Simulation summary

Q: What does r²SCAN+rVV10 give for Tl(IO₃)(SeO₄) [No. 1]?
A: The bulk elastic modulus is 33 GPa.

Q: What does r2SCAN give for a Heᵢ center in ZrCuP₂ [No. 129] (remark: in a cell of 16 atoms)?
A: The He–host binding energy for a single guest atom is -2.63 eV and the V(host + one He atom) − V(host) is 6.7 Å3.

Task: estimate the HSE06 result for ilmenite-type ZnGeO₃ [No. 148].
Answer: theoretical direct band gap 4.68 eV

Q: What does r2SCAN give for CaBiZnVO₆(101) surface [No. 62]?
A: The surface formation energy is 0.7 J/m2.

Task: estimate the r2SCAN result for the (010) surface of Zn12ScZrTi4O7N11 [Pc] (remark: on (010), C next to Zr, H to O and Zr).
Answer: DFT-r2SCAN reaction barrier for CH₄ dissociation starting from the free molecule and clean surface 0.22 eV, kinetic barrier to dissociation of surface-bound CH₄ with the r2SCAN meta-GGA 0.67 eV and energy of the CH₄ dissociation transition state with the r2SCAN functional 0.22 eV

Task: estimate the r2SCAN result for Sr₅Ca₂Mg₄O₅N₄ [No. 160].
Answer: modulus of rigidity 69 GPa and elastic modulus 169 GPa

Q: What does r2SCAN give for a Vac_O⁰ center in Si₅As₆O₂₅ [No. 1]?
A: The change in total supercell magnetisation on introducing a vacancy is 0.00 μ_B.

Task: estimate the r²SCAN+rVV10 result for YSi₃ [No. 187].
Answer: bulk elastic modulus 88 GPa

Task: estimate the PBE0 result for Cs3VMo2(SO4)6 [P-3] (remark: the magnetic order is undecided).
Answer: maximum local moment m_max 1.75 μ_B, saturation magnetisation μ_0M_s 0.16 T and FM stabilisation energy against the most favourable competing order 0.0 meV per magnetic atom

Q: What does HSE06+D3 give for MgCdTe2 [I-42d]?
A: The formation energy from the elements is -0.7 eV atom⁻¹.

Task: estimate the r2SCAN result for Mg₈Zn₈Sn₇Ge₉AsN₃₁(100) surface [No. 1] (remark: may be polar).
Answer: surface formation energy 1.6 J/m2

Task: estimate the r2SCAN result for ZnGa₂SiP₄(102) surface [No. 121].
Answer: IP 5.6 eV